Simulation summary

Within r2SCAN+SOC, electrons in La3Si3Cl2 (space group C2/m) (remark: The undoped crystal's own electrons and holes change the coefficient by 10 μV/K or more up to 10²¹ per cm³ at 300 K, up to 10²¹ at 600 K and up to 10²¹ at 900 K, and the second set's often at heavier doping and lower temperature too. Those values hang on the overlap, and on giving electrons and holes the same relaxation time. r2SCAN can close a real gap. HSE06 gives these bands no gap) is found to have a maximum PF/τ at 600 K of 1.6 ×10¹⁰ W/(m K² s) and a maximum PF/τ at 900 K of 4.8 ×10¹⁰ W/(m K² s).
Electrons in the conduction band of ordered HgTe₀.₈Se₀.₂ (space group R3m, no. 160) was studied in HSE06+SOC, where its maximum PF/τ at 300 K equals 1.6 ×10¹⁰ W/(m K² s), its maximum PF/τ at 600 K equals 3.2 ×10¹⁰ W/(m K² s) and its maximum PF/τ at 900 K equals 4.8 ×10¹⁰ W/(m K² s).
Within r2SCAN+SOC, valence-band holes in 4H-Se₂Sn (space group P6₃mc, no. 186) (remark: The undoped crystal's own electrons and holes change the coefficient by 10 μV/K or more up to 10¹⁸ per cm³ at 600 K and up to 10¹⁹ at 900 K, and the second set's often at heavier doping and lower temperature too. Those values, of which some even have their sign reversed, hang on the gap, and on giving electrons and holes the same relaxation time. r2SCAN usually makes a gap too narrow. HSE06 gives these bands a gap of 1.03 eV) is found to have a maximum PF/τ at 600 K of 38 ×10¹⁰ W/(m K² s).
Within r2SCAN+SOC, electrons in Sc2GeS4 (space group Pnma) is found to have a highest power factor normalised by the relaxation time at 300 K with a Seebeck coefficient of magnitude no less than 100 microvolts per K of 11 ×10¹⁰ W/(m K² s).
Within r2SCAN+SOC, electrons in the conduction band of Bi₁₀Mo₃O₂₄ (space group C2, no. 5) (remark: The electrons are so heavy that they may hop rather than move in bands, which the calculation assumes) is found to have a maximum PF/τ at 900 K of 6.8 ×10¹⁰ W/(m K² s).
Valence-band holes in SSb₂Sn₂Te₄ (space group P3̄m1, no. 164) was studied in HSE06+SOC, where its highest power factor normalised by the relaxation time at 300 K with a Seebeck coefficient of magnitude no less than 100 microvolts per K equals 15 ×10¹⁰ W/(m K² s).
Valence-band holes in La₂S₅SnZn (space group Cmc2₁, no. 36) was studied in r2SCAN+SOC (remark: The undoped crystal's own electrons and holes change the coefficient by 10 μV/K or more up to 10¹⁹ per cm³ at 900 K, and the second set's often at heavier doping and lower temperature too. Those values hang on the gap, and on giving electrons and holes the same relaxation time. r2SCAN usually makes a gap too narrow. HSE06 gives these bands a gap of 1.09 eV), where its maximum PF/τ at 900 K equals 31 ×10¹⁰ W/(m K² s).
Within r2SCAN+SOC, electrons in the conduction band of BK₃P₂ (space group C2/c, no. 15) is found to have a maximum PF/τ at 600 K of 28 ×10¹⁰ W/(m K² s) and a maximum PF/τ at 900 K of 43 ×10¹⁰ W/(m K² s).
Electrons in the conduction band of full-Heusler AlFe₂Nb (space group Fm3̄m, no. 225) was studied in HSE06+SOC, where its maximum PF/τ at 300 K equals 5.9 ×10¹⁰ W/(m K² s), its maximum PF/τ at 600 K equals 16 ×10¹⁰ W/(m K² s) and its maximum PF/τ at 900 K equals 27 ×10¹⁰ W/(m K² s).
Within HSE06+SOC, valence-band holes in AsCuO₃ (space group R3̄, no. 148) (remark: The holes are so heavy that they may hop rather than move in bands, which the calculation assumes) is found to have a maximum PF/τ at 300 K of 19 ×10¹⁰ W/(m K² s) and a maximum PF/τ at 900 K of 15 ×10¹⁰ W/(m K² s).
Within HSE06+SOC, valence-band holes in CuGaSe₄Si (space group I4̄, no. 82) is found to have a maximum PF/τ at 300 K of 29 ×10¹⁰ W/(m K² s), a maximum PF/τ at 600 K of 56 ×10¹⁰ W/(m K² s) and a maximum PF/τ at 900 K of 65 ×10¹⁰ W/(m K² s).
Within r2SCAN+SOC, electrons in the conduction band of Mo₃S₂Se₂Te₂ (space group P3m1, no. 156) (remark: The undoped crystal's own electrons and holes change the coefficient by 10 μV/K or more up to 10²⁰ per cm³ at 300 K, up to 10²⁰ at 600 K and up to 10²⁰ at 900 K, and the second set's often at heavier doping and lower temperature too. Those values, of which some even have their sign reversed, hang on the overlap, and on giving electrons and holes the same relaxation time. r2SCAN can close a real gap. HSE06 gives these bands no gap) is found to have a maximum PF/τ at 300 K of 1.5 ×10¹⁰ W/(m K² s), a maximum PF/τ at 600 K of 3.0 ×10¹⁰ W/(m K² s) and a maximum PF/τ at 900 K of 3.8 ×10¹⁰ W/(m K² s).
Within r2SCAN+SOC, valence-band holes in Br₂Cd (space group P6₃mc, no. 186) is found to have a maximum PF/τ at 300 K of 22 ×10¹⁰ W/(m K² s), a maximum PF/τ at 600 K of 33 ×10¹⁰ W/(m K² s) and a maximum PF/τ at 900 K of 38 ×10¹⁰ W/(m K² s).
Electrons in the conduction band of Ba₂Ni₃O₈ (space group C2/m, no. 12) was studied in HSE06+SOC, where its maximum PF/τ at 300 K equals 13 ×10¹⁰ W/(m K² s), its maximum PF/τ at 600 K equals 24 ×10¹⁰ W/(m K² s) and its maximum PF/τ at 900 K equals 29 ×10¹⁰ W/(m K² s).
Valence-band holes in F₆K₂Th (space group P6̄2m, no. 189) was studied in HSE06+SOC (remark: The holes are so heavy that they may hop rather than move in bands, which the calculation assumes), where its maximum PF/τ at 300 K equals 9.2 ×10¹⁰ W/(m K² s), its maximum PF/τ at 600 K equals 10 ×10¹⁰ W/(m K² s) and its maximum PF/τ at 900 K equals 10 ×10¹⁰ W/(m K² s).
Valence-band holes in As₈Te₉ (space group R3̄m, no. 166) was studied in HSE06+SOC, where its maximum PF/τ at 300 K equals 4.8 ×10¹⁰ W/(m K² s).
Electrons in the conduction band of Bi₄GeTe₇ (space group P3̄m1, no. 164) was studied in r2SCAN+SOC (remark: The undoped crystal's own electrons and holes change the coefficient by 10 μV/K or more up to 10¹⁹ per cm³ at 300 K, up to 10¹⁹ at 600 K and up to 10²⁰ at 900 K, and the second set's often at heavier doping and lower temperature too. Those values, of which some even have their sign reversed, hang on the gap, and on giving electrons and holes the same relaxation time. r2SCAN can close a real gap. HSE06 gives these bands a gap of 0.01 eV), where its maximum PF/τ at 300 K equals 3.6 ×10¹⁰ W/(m K² s).
Electrons in the conduction band of Ca₅Mo₂N₇ (space group P1̄, no. 2) was studied in r2SCAN+SOC, where its maximum PF/τ at 900 K equals 15 ×10¹⁰ W/(m K² s).
Within HSE06+SOC, valence-band holes in C₄H₁₄Li₂O₁₂P₄ (space group C2/c, no. 15) is found to have a maximum PF/τ at 300 K of 12 ×10¹⁰ W/(m K² s), a maximum PF/τ at 600 K of 13 ×10¹⁰ W/(m K² s) and a maximum PF/τ at 900 K of 13 ×10¹⁰ W/(m K² s).
Within HSE06+SOC, electrons in the conduction band of LaO₄Ta (space group I4₁/a, no. 88) is found to have a maximum PF/τ at 300 K of 19 ×10¹⁰ W/(m K² s), a maximum PF/τ at 600 K of 35 ×10¹⁰ W/(m K² s) and a maximum PF/τ at 900 K of 40 ×10¹⁰ W/(m K² s).
Within r2SCAN+SOC, electrons in Mg5Te4Se (space group P3m1) is found to have a maximum PF/τ at 300 K of 1.6 ×10¹⁰ W/(m K² s), a maximum PF/τ at 600 K of 3.0 ×10¹⁰ W/(m K² s) and a maximum PF/τ at 900 K of 4.4 ×10¹⁰ W/(m K² s).
Electrons in the conduction band of Se₂W (space group P6̄m2, no. 187) was studied in HSE06+SOC, where its maximum PF/τ at 300 K equals 17 ×10¹⁰ W/(m K² s), its maximum PF/τ at 600 K equals 52 ×10¹⁰ W/(m K² s) and its maximum PF/τ at 900 K equals 85 ×10¹⁰ W/(m K² s).
Valence-band holes in BBr₂KO₃Zn₂ (space group R32, no. 155) was studied in HSE06+SOC, where its maximum PF/τ at 300 K equals 3.8 ×10¹⁰ W/(m K² s), its maximum PF/τ at 600 K equals 8.2 ×10¹⁰ W/(m K² s) and its maximum PF/τ at 900 K equals 10 ×10¹⁰ W/(m K² s).
Holes in Rb3TlO3 (space group P21/c) was studied in HSE06+SOC (remark: The holes are so heavy that they may hop rather than move in bands, which the calculation assumes), where its maximum PF/τ at 900 K equals 2.4 ×10¹⁰ W/(m K² s).
Within HSE06+SOC, electrons in MgS (space group R3m) is found to have a maximum PF/τ at 300 K of 2.0 ×10¹⁰ W/(m K² s), a maximum PF/τ at 600 K of 5.3 ×10¹⁰ W/(m K² s) and a maximum PF/τ at 900 K of 13 ×10¹⁰ W/(m K² s).
Within HSE06+SOC, electrons in the conduction band of AlPSe₄ (space group P4̄2c, no. 112) is found to have a maximum PF/τ at 300 K of 3.6 ×10¹⁰ W/(m K² s), a maximum PF/τ at 600 K of 8.9 ×10¹⁰ W/(m K² s) and a maximum PF/τ at 900 K of 13 ×10¹⁰ W/(m K² s).
Holes in AgRhGeS4 (space group Imma) was studied in HSE06+SOC, where its highest power factor normalised by the relaxation time at 300 K with a Seebeck coefficient of magnitude no less than 100 microvolts per K equals 16 ×10¹⁰ W/(m K² s).
Valence-band holes in Ba₂SrTe₃ (space group P3̄m1, no. 164) was studied in HSE06+SOC, where its maximum PF/τ at 600 K equals 16 ×10¹⁰ W/(m K² s) and its maximum PF/τ at 900 K equals 28 ×10¹⁰ W/(m K² s).
Within HSE06+SOC, electrons in the conduction band of Bi₂OSSr₅ (space group P4/mmm, no. 123) is found to have a maximum PF/τ at 300 K of 5.8 ×10¹⁰ W/(m K² s), a maximum PF/τ at 600 K of 19 ×10¹⁰ W/(m K² s) and a maximum PF/τ at 900 K of 36 ×10¹⁰ W/(m K² s).
Within r2SCAN+SOC, electrons in the conduction band of Bi₃O₂S₃ (space group I4/mmm, no. 139) (remark: The undoped crystal's own electrons and holes change the coefficient by 10 μV/K or more up to 10¹⁹ per cm³ at 300 K, up to 10¹⁹ at 600 K and up to 10²⁰ at 900 K, and the second set's often at heavier doping and lower temperature too. Those values hang on the gap, and on giving electrons and holes the same relaxation time. r2SCAN usually makes a gap too narrow. HSE06 gives these bands a gap of 0.36 eV) is found to have a maximum PF/τ at 300 K of 8.8 ×10¹⁰ W/(m K² s), a maximum PF/τ at 600 K of 14 ×10¹⁰ W/(m K² s) and a maximum PF/τ at 900 K of 30 ×10¹⁰ W/(m K² s).
Within r2SCAN+SOC, electrons in 57R-SiC (space group R3m) is found to have a maximum PF/τ at 600 K of 28 ×10¹⁰ W/(m K² s) and a maximum PF/τ at 900 K of 52 ×10¹⁰ W/(m K² s).
Within HSE06+SOC, valence-band holes in AlInS₅Sr₂ (space group Cmc2₁, no. 36) is found to have a maximum PF/τ at 600 K of 24 ×10¹⁰ W/(m K² s) and a maximum PF/τ at 900 K of 31 ×10¹⁰ W/(m K² s).